Computed values

Crystal  System  Theory  Remark  Result
InMe3 adsorbed on Si(100)-(2×1), with one F on each dimer atom  coverage 0.85 per nm², intact  r²SCAN+rVV10  at best metastable, as a reacted form is lower in r2SCAN+rVV10  deformation energy of the surface 0.14 eV; deformation energy of the adsorbate 0.02 eV; interaction energy of the deformed adsorbate and surface -0.69 eV; nonlocal dispersion term of the adsorption energy -0.37 eV
AlCl3 adsorbed on α-cristobalite SiO2(101) with 4.9 F per nm²  coverage 0.61 per nm², intact  r²SCAN+rVV10  -  deformation energy of the surface 0.14 eV; deformation energy of the adsorbate 0.16 eV; interaction energy of the deformed adsorbate and surface -1.03 eV; nonlocal dispersion term of the adsorption energy -0.27 eV; zero-point energy change on adsorption 0.02 eV; highest harmonic wavenumber of the adsorbate 605 cm-1
TiCl4 precursor or reactant on an unpassivated α-Al2O3(0001) surface  coverage 0.73 per nm², intact  r²SCAN+rVV10  partly dissociated, with a bond stretched by over 18%  deformation energy of the surface 3.19 eV; deformation energy of the adsorbate 5.22 eV; interaction energy of the deformed adsorbate and surface -11.89 eV; nonlocal dispersion term of the adsorption energy -0.59 eV; zero-point energy change on adsorption 0.05 eV; highest harmonic wavenumber of the adsorbate 423 cm-1
trifluoroacetylacetone (enol) adsorbed on fluorinated monoclinic HfO2(-111), with 18.3 F per nm²  coverage 0.76 per nm², intact  r²SCAN+rVV10  the surface is metastable, as it has a lower form; a bond of the surface opens  deformation energy of the surface 1.35 eV; deformation energy of the adsorbate 0.85 eV; interaction energy of the deformed adsorbate and surface -3.51 eV; nonlocal dispersion term of the adsorption energy -0.41 eV
BuSH adsorbed on bare TiN(100)  coverage 0.86 per nm², intact  r²SCAN+rVV10  -  deformation energy of the surface 0.06 eV; deformation energy of the adsorbate 0.05 eV; interaction energy of the deformed adsorbate and surface -1.16 eV; nonlocal dispersion term of the adsorption energy -0.48 eV
H2 adsorbed on bare NiSi(010), in the setting Pnma, whose b is the shortest axis  coverage 0.89 per nm², intact  r²SCAN+rVV10  the thin slab distorts; the surface is metastable, as it has a lower form  deformation energy of the surface 0.11 eV; deformation energy of the adsorbate 0.09 eV; interaction energy of the deformed adsorbate and surface -0.53 eV; nonlocal dispersion term of the adsorption energy -0.06 eV; zero-point energy change on adsorption 0.13 eV; highest harmonic wavenumber of the adsorbate 3290 cm-1